DFT results

C₁₁H₁₁CdNO₅ [P-1, triclinic] was studied in r2SCAN+rVV10, where its elastic constant (C45) equals 0.6 GPa, its elastic constant (C46) equals -5.2 GPa and its elastic constant (C56) equals 2.8 GPa.